Computed values

amorphous Ga-Zn mixed oxide with a molar Ga-to-Zn ratio of 1:5, Zn atom (bonded to 4 O; to 3 O without the defect; 2.67 Å from the defect) at interstitial H (charge -1; as a hydroxyl; nearest metals Zn at 2.4 Å, Ga at 2.4 Å, Zn at 2.5 Å, Zn at 2.7 Å and Zn at 2.7 Å) | r2SCAN meta-GGA (remark: not checked against measurements; a learned potential made the glass; metals trap two of the electrons, and in HSE06 such forms are almost never as stable as charge +1; includes a lasting rearrangement of the glass; without the cell's charged background, about 0.2 eV higher per unit of positive charge; with the core hole its sign may differ) | Zn 1s binding energy shift in the initial-state approximation, relative to the Zn mean in the pristine film -0.14 eV | Zn 1s BE shift (initial state only, same atom, defective minus pristine) -0.94 eV
amorphous In-Ga-Zn oxide (In:Ga:Zn = 1:1:4), Zn atom (bonded to 4 O; to 5 O without the defect; 3.87 Å from the defect) at interstitial H (charge -1; as a hydroxyl; nearest metals Ga at 2.4 Å, Ga at 2.6 Å, Ga at 2.6 Å, Zn at 2.7 Å and Zn at 2.8 Å) | r2SCAN meta-GGA (remark: not checked against measurements; a learned potential made the glass; it may ionize in a larger cell; metals trap two of the electrons, and in HSE06 such forms are almost never as stable as charge +1; includes a lasting rearrangement of the glass; without the cell's charged background, about 0.2 eV higher per unit of positive charge; with the core hole its sign may differ) | Zn 1s binding energy shift in the initial-state approximation, relative to the Zn mean in the pristine film -0.08 eV | Zn 1s BE shift (initial state only, same atom, defective minus pristine) 0.01 eV
a-In–Ga–Zn–O with cation ratio In:Ga:Zn = 2:3:1, Zn atom (neighbours O at 1.88, 1.90, 1.94 and 2.31 Å; nearest metal In at 3.09 Å), non-defective cell, melt-quench realization 5 | r2SCAN meta-GGA (remark: not checked against measurements; a learned potential made the glass) | Zn 1s binding energy shift in the initial-state approximation, relative to the Zn mean in the pristine film 0.38 eV
amorphous In-Zn oxide (In:Zn = 2:1), Zn atom (bonded to 4 O; to 5 O without the defect; 3.89 Å from the defect) at interstitial H (charge +1; as a hydroxyl; nearest metals In at 2.6 Å, In at 2.7 Å, In at 2.8 Å, In at 2.9 Å and In at 3.0 Å) | r2SCAN meta-GGA (remark: not checked against measurements; a learned potential made the glass; without the cell's charged background, about 0.2 eV higher per unit of positive charge; with the core hole its sign may differ) | Zn 1s binding energy shift in the initial-state approximation, relative to the Zn mean in the pristine film 0.34 eV | Zn 1s BE shift (initial state only, same atom, defective minus pristine) 0.12 eV
amorphous In-Zn oxide (In:Zn = 5:1), Zn atom (bonded to 4 O; 3.07 Å from the defect) at an O vacancy (charge +2; the missing O was bonded to 2 In and 1 Zn; nearest metals Zn at 2.3 Å, In at 2.3 Å, In at 2.5 Å, Zn at 3.0 Å and Zn at 3.1 Å) | r2SCAN meta-GGA (remark: not checked against measurements; a learned potential made the glass; without the cell's charged background, about 0.2 eV higher per unit of positive charge; with the core hole its sign may differ) | Zn 1s binding energy shift in the initial-state approximation, relative to the Zn mean in the pristine film -0.29 eV | Zn 1s BE shift (initial state only, same atom, defective minus pristine) -0.04 eV
a-In–Ga–Zn–O with cation ratio In:Ga:Zn = 1:3:6, Zn atom (bonded to 4 O; 2.60 Å from the defect) at interstitial H (charge -1; as H on metal; nearest metals Zn at 1.6 Å, Zn at 1.8 Å, Zn at 2.6 Å, Ga at 2.9 Å and Ga at 3.4 Å) | r2SCAN meta-GGA (remark: not checked against measurements; a learned potential made the glass; usually not the lowest form at this charge; includes a lasting rearrangement of the glass; without the cell's charged background, about 0.2 eV higher per unit of positive charge; with the core hole its sign may differ) | Zn 1s binding energy shift in the initial-state approximation, relative to the Zn mean in the pristine film -0.05 eV | Zn 1s BE shift (initial state only, same atom, defective minus pristine) 0.06 eV
amorphous In-Ga-Zn oxide (In:Ga:Zn = 1:1:2), Zn atom (bonded to 4 O; 2.73 Å from the defect) at interstitial H (charge -1; as H on metal; nearest metals Ga at 1.6 Å, In at 2.2 Å, Zn at 2.6 Å, Zn at 2.7 Å and Ga at 3.6 Å) | r2SCAN meta-GGA (remark: not checked against measurements; a learned potential made the glass; usually not the lowest form at this charge; includes a lasting rearrangement of the glass; without the cell's charged background, about 0.2 eV higher per unit of positive charge; with the core hole its sign may differ) | Zn 1s binding energy shift in the initial-state approximation, relative to the Zn mean in the pristine film -0.35 eV | Zn 1s BE shift (initial state only, same atom, defective minus pristine) -0.15 eV
amorphous Ga-Zn mixed oxide with a molar Ga-to-Zn ratio of 1:1, Zn atom (bonded to 5 O; 3.14 Å from the defect) at interstitial H (charge +1; as a hydroxyl; nearest metals Ga at 2.3 Å, Zn at 2.4 Å, Zn at 2.5 Å, Ga at 2.7 Å and Ga at 2.8 Å) | r2SCAN meta-GGA (remark: not checked against measurements; a learned potential made the glass; without the cell's charged background, about 0.2 eV higher per unit of positive charge; with the core hole its sign may differ) | Zn 1s binding energy shift in the initial-state approximation, relative to the Zn mean in the pristine film 0.30 eV | Zn 1s BE shift (initial state only, same atom, defective minus pristine) 0.15 eV